Simulation summary

compound	symmetry	case	experimental value	theory	remark	result
Hf/C co-substituted zinc-blende AlN with cation-site Hf and anion-site C fractions of 2.08% and 2.08% respectively	-	stress-free, Al47HfCN47 SQS supercell, one configuration	-	LDA	not checked against measurements	unit-cell edge length a 4.358 Å
layered hexagonal (held flat) GaN with Ca on 16.7% of the cation sites and Sn on 16.7% of the cation sites	-	stress-free, one quasi-random Ga32Ca8Sn8N48 cell	-	r²SCAN+rVV10	not checked against measurements	unit-cell edge length a 3.489 Å; lattice constant c 4.704 Å
polar orthorhombic (Pca21) HfO2 with Na on 6.25% of the cation sites and compensating vacancies on 4.69% of the O sites	-	stress-free, Hf30Na2O61 SQS supercell, one configuration	-	r²SCAN+rVV10	not checked against measurements	unit-cell edge length a 5.200 Å; cell parameter b 5.036 Å; lattice constant c 5.084 Å
cubic zinc blende GaN with As replacing 2.08% of the anions	-	Ga48N47As supercell, cell shape and volume relaxed to zero stress	-	r²SCAN+rVV10	not checked against measurements	unit-cell edge length a 4.513 Å
layered hexagonal (held flat) GaN with Be on 4.17% of the cation sites and Ge on 4.17% of the cation sites	-	stress-free, one quasi-random Ga44Be2Ge2N48 cell	-	LDA	not checked against measurements	unit-cell edge length a 3.253 Å; lattice constant c 4.699 Å
rutile TiO2 with 2 Y for Ti and 1 W for Ti in 16 formula units	-	lowest arrangement found, stress-free, space group P1, the ideal rutile cell's axes a ≤ b	-	r²SCAN+rVV10	not checked against measurements; the rutile cell can't hold a distortion that may lower it	unit-cell edge length a 4.627 Å; unit-cell edge length b 4.654 Å; lattice parameter c 3.041 Å; formula-unit volume 32.74 Å³; maximum deviation of the cell angles from 90° 0.9 deg
(Zn, O)-codoped rock-salt Al0.67Sc0.33N with 2.08% of the cations replaced by Zn and 2.08% of the anions by O	-	stress-free, Al31Sc16ZnN47O SQS supercell, one configuration	-	LDA	not checked against measurements	unit-cell edge length a 4.181 Å
Ca- and Nb-codoped o-HfO2 (Pca2₁), Ca at 6.25% and Nb at 12.5% of the cation sublattice	-	stress-free, Hf26Nb4Ca2O64 SQS supercell, one configuration	-	HSE06	not checked against measurements	unit-cell edge length a 5.251 Å; cell parameter b 5.028 Å; lattice constant c 5.078 Å
wurtzite-structure GaN containing 16.7 at.% lithium and 16.7 at.% tantalum relative to total cations	-	stress-free, Ga32Li8Ta8N48 SQS supercell, one configuration	-	r²SCAN+rVV10	not checked against measurements	unit-cell edge length a 3.257 Å; lattice constant c 5.117 Å
Y- and Mo-codoped o-ZrO2 (Pca2₁), Y at 6.25% and Mo at 3.12% of the cation sublattice	-	stress-free, Zr29Y2MoO64 SQS supercell, one configuration	-	r²SCAN	not checked against measurements	unit-cell edge length a 5.301 Å; cell parameter b 5.086 Å; lattice constant c 5.111 Å
Ruddlesden-Popper phase Sr5Ti4O13 with 2 Pb substituted for Sr in a cell of 2 formula units	-	lowest-energy arrangement found, stress-free, space group P-1, axes of the ideal Ruddlesden-Popper cell with a ≤ b	-	PBEsol	not checked against measurements	unit-cell edge length a 3.881 Å; unit-cell edge length b 3.910 Å; lattice parameter c 36.016 Å; formula-unit volume 273.19 Å³; average inter-octahedral bond angle at the shared anions 171.2 deg; maximum deviation of the cell angles from 90° 1.1 deg
anatase-phase TiO2 with 1 Ti replaced by P and 1 O replaced by N in a cell of 16 formula units	-	relaxed to zero stress, lowest-energy configuration sampled, SG P1, axes as in ideal anatase, a ≤ b	-	r²SCAN+rVV10	not checked against measurements	unit-cell edge length a 3.738 Å; unit-cell edge length b 3.799 Å; lattice parameter c 9.613 Å; formula-unit volume 34.12 Å³; maximum deviation of the cell angles from 90° 0.2 deg
layered hexagonal (held flat) AlN with Y on 8.33% of the cation sites	-	clamped to the wurtzite phase's (0001) plane at +1% biaxial strain, one quasi-random Al44Y4N48 cell	-	r²SCAN	not checked against measurements	unit-cell edge length a 3.202 Å; lattice constant c 4.477 Å
vacancy-compensated Ga-doped rocksalt ZnO (Ga on 8.33% and vacancies on 4.17% of all cation sites)	-	stress-free, Zn42Ga4O48 SQS supercell, one configuration	-	LDA	-	unit-cell edge length a 4.205 Å
Sr-doped rock-salt CaO (2 Sr replacing Ca in 16 formula units)	-	one quasi-random cell, stress-free, space group Fmmm, pseudocubic axes a ≤ b ≤ c	-	r²SCAN+rVV10	not checked against measurements	unit-cell edge length a 4.827 Å; unit-cell edge length b 4.827 Å; lattice parameter c 4.827 Å; formula-unit volume 28.11 Å³; maximum deviation of the cell angles from 90° 0.1 deg
rs-GaN with 8.33 cation% Be and 8.33 cation% Ti	-	stress-free, Ga40Be4Ti4N48 SQS supercell, one configuration	-	PBEsol	not checked against measurements	unit-cell edge length a 4.216 Å
SrZrO3–BaZrO3 perovskite superlattice with (111) orientation	-	1 and 1 cation planes in turn, stress-free, space group Pmn21, pseudocubic axes a ≤ b ≤ c	-	r²SCAN+rVV10	not checked against measurements	unit-cell edge length a 4.137 Å; unit-cell edge length b 4.156 Å; lattice parameter c 4.156 Å; formula-unit volume 71.44 Å³; average inter-octahedral bond angle at the shared anions 162.9 deg
(Ca, Hf) co-doped layered hexagonal AlN with 8.33% Ca and 8.33% Hf on the cation sites, layers held flat	-	film constrained in plane to the (0001) net of the wurtzite phase, equibiaxial strain 0%, alloy modeled by one Al40Ca4Hf4N48 SQS	-	r²SCAN+rVV10	not checked against measurements	unit-cell edge length a 3.203 Å; lattice constant c 4.541 Å
layered hexagonal (held flat) ZnO with Ge on 4.17% of the cation sites and compensating vacancies on 4.17% of the cation sites	-	stress-free, one quasi-random Zn44Ge2O48 cell	-	PBEsol	not checked against measurements	unit-cell edge length a 3.408 Å; lattice constant c 4.471 Å
Al0.75Sc0.25N, layered hexagonal, buckling suppressed by constraint, Hf dopant on 6.25% and compensating V_cation on 2.08% of cation sites	-	film constrained in plane to the (0001) net of the wurtzite phase, equibiaxial strain -3%, alloy modeled by one Al32Sc12Hf3N48 SQS	-	PBEsol	not checked against measurements	unit-cell edge length a 3.184 Å; lattice constant c 4.639 Å
(Li, Sc) co-doped layered hexagonal ZnO with 8.33% Li and 8.33% Sc on the cation sites, layers held flat	-	stress-free, Zn40Li4Sc4O48 SQS supercell, one configuration	-	r²SCAN	not checked against measurements	unit-cell edge length a 3.430 Å; lattice constant c 4.468 Å
(Be, Ge) co-doped layered hexagonal GaN with 25% Be and 25% Ge on the cation sites, layers held flat	-	stress-free, Ga24Be12Ge12N48 SQS supercell, one configuration	-	r²SCAN	not checked against measurements	unit-cell edge length a 3.152 Å; lattice constant c 4.893 Å
BeO	P63mc	wurtzite structure	-	PBEsol	-	lattice parameter along the a axis 2.696 Å; lattice parameter c 4.379 Å
zb-Al0.67Sc0.33N:Zn,Si with Zn on 4.17% and Si on 4.17% of cation sites	-	stress-free, Al28Sc16Si2Zn2N48 SQS supercell, one configuration	-	r²SCAN+rVV10	not checked against measurements	unit-cell edge length a 4.529 Å
wurtzite GaN with Cr on 16.7% of the cation sites	-	stress-free, one quasi-random Ga40Cr8N48 cell	-	PBEsol	not checked against measurements	unit-cell edge length a 3.188 Å; lattice constant c 5.172 Å
TiB2	P6/mmm	AlB2-type structure	a = 3.03, c = 3.21 Å (AlB2 type)	r²SCAN	-	lattice parameter along the a axis 3.025 Å; lattice parameter c 3.223 Å
vacancy-compensated Sc-doped rocksalt Zn0.67Mg0.33O (Sc on 12.5% and vacancies on 6.25% of all cation sites)	-	stress-free, Zn23Mg16Sc6O48 SQS supercell, one configuration	-	r²SCAN	not checked against measurements	unit-cell edge length a 4.274 Å
layered hexagonal (held flat) AlN with Mg on 12.5% of the cation sites and Zr on 12.5% of the cation sites, with the dopants filling whole columns along c	-	Al36Mg6Zr6N48 supercell, cell shape and volume relaxed to zero stress	-	r²SCAN	not checked against measurements	unit-cell edge length a 3.371 Å; lattice constant c 4.324 Å
vacancy-compensated Sc-doped rocksalt Zn0.67Mg0.33O (Sc on 8.33% and vacancies on 4.17% of all cation sites)	-	stress-free, Zn26Mg16Sc4O48 SQS supercell, one configuration	-	r²SCAN	not checked against measurements	unit-cell edge length a 4.261 Å
sphalerite-structure ZnS:Cd (41.7 at.% of cations)	-	stress-free, Zn28Cd20S48 SQS supercell, one configuration	-	r²SCAN	not checked against measurements	unit-cell edge length a 5.588 Å
rs-GaN with 25 cation% Ca and 25 cation% Ge	-	stress-free, Ga24Ca12Ge12N48 SQS supercell, one configuration	-	LDA	not checked against measurements	unit-cell edge length a 4.400 Å
(Zn, Hf) co-doped layered hexagonal GaN with 8.33% Zn and 8.33% Hf on the cation sites, layers held flat	-	film constrained in plane to the (0001) net of the wurtzite phase, equibiaxial strain 0%, alloy modeled by one Ga40Zn4Hf4N48 SQS	-	LDA	not checked against measurements	unit-cell edge length a 3.193 Å; lattice constant c 4.967 Å